Computed values

amorphous gallium zinc oxide with an atomic Ga:Zn ratio of 5:1, O atom (bonded to 3 Ga; 2.08 Å from the defect) at interstitial H (charge -1; as a hydroxyl; nearest metals Ga at 2.6 Å, Zn at 2.7 Å, Ga at 3.1 Å, Ga at 3.2 Å and Ga at 3.3 Å) by r2SCAN (remark: not checked against measurements; a learned potential made the glass; metals trap two of the electrons, and in HSE06 such forms are almost never as stable as charge +1; includes a lasting rearrangement of the glass; without the cell's charged background, about 0.2 eV higher per unit of positive charge; with the core hole its sign may differ) -> initial-state O 1s binding-energy shift (relative to its element's mean in the defect-free film) 0.26 eV, initial-state O 1s binding-energy shift (relative to the same atom without the defect) 0.05 eV
monoclinic gallium(III) oxide, N(O)-N(O) pair, charge -1, spin 1/2, on the O site with 3 Ga at a mean 1.87 Å and the O site with 3 Ga at a mean 1.87 Å, about C2h symmetry, nucleus: Ga with 1 N at 1.90 Å and 5 O at 1.97 to 2.15 Å, 1.9 Å from the atom with the most spin, mean of 2 alike by HSE06 (remark: this charge is never the stable one; the isotropic part lacks core polarization) -> principal ⁶⁹Ga hyperfine value (smallest in size) -78.7 MHz, principal ⁶⁹Ga hyperfine value (middle in size) -84.2 MHz, principal ⁶⁹Ga hyperfine value (largest in size) -84.4 MHz
bilayer of α-In2Se3 (fourfold side down) in AbBcA BaAcB stacking, site letters run upward through the stack, cations lowercase and anions uppercase by r2SCAN+rVV10 (remark: rough, as the gap is nearly or fully closed; a layer's own planes slip at some shifts, so it may keep its form only by symmetry) -> interlayer spacing between the facing atomic planes 3.108 Å, interlayer shear mode of rigid layers 11.9 cm-1, interlayer breathing mode of rigid layers 21.3 cm-1
sublimation Cu2(C9H19N2O)2(s) → Cu2(C9H19N2O)2(g) (C9H19N2O has SMILES CCOC(=NC(C)C)[N-]C(C)C), molecular solid, P21/c, 2 f.u. per primitive cell by r2SCAN-D4//rev-vdW-DF2 (remark: the same calculation in rev-vdW-DF2 missed its lab check on differences between like compounds) -> static sublimation energy (no vibrations) 141.0 kJ/mol, sublimation enthalpy at 298 K 136.8 kJ/mol, D4 dispersion part of the static sublimation energy 94.9 kJ/mol
CHC(CF3)O* → CC(CF3)O* + H* on Rh(111) by harmonic transition-state theory on r2SCAN+rVV10//rev-vdW-DF2 (remark: the same calculation in rev-vdW-DF2 missed its lab check on barriers; the slab's lower magnetic state isn't used) -> log10 of the forward rate constant in s⁻¹ (200 °C) 8.7, log10 of the forward rate constant in s⁻¹ (300 °C) 9.4, log10 of the forward rate constant in s⁻¹ (400 °C) 10.0, log10 of the backward rate constant in s⁻¹ (300 °C, per site at unit coverages) 7.8
splitting of chemisorbed CHNH into adsorbed CNH and a hydrogen adatom on Si-terminated NbSi2(10-12) by r2SCAN+rVV10//rev-vdW-DF2 (remark: the same calculation in rev-vdW-DF2 missed its lab check) -> activation barrier from the adsorbed reactant 1.15 eV
reaction Ti(N(CH3)2)2(NH)Cl* → Ti(N(CH3)2)2(HCl)N* on N/Ti-terminated TiN(100) by rev-vdW-DF2 (remark: this method missed its lab check; probably too high; no saddle, and the path may rise further; the top lies below the separated reactants or products) -> energy of the proposed path's top above the adsorbed reactant 2.51 eV
bare, unpassivated (110) GaAs, surface As atom (bonded to 3 Ga, and to Si of the adsorbate; 0.2 Å below the adsorbate-free surface's top heavy atom) beside the adsorbed product of the step SiMe3(NMe2) → SiMe3* + NMe2*, 0.74 nm⁻² coverage by r2SCAN on r2SCAN+rVV10 geometries (remark: the product may have lower forms) -> Bader charge of As (ground state) -0.95 e, Bader charge of As (with the core hole, counting its charge) -0.94 e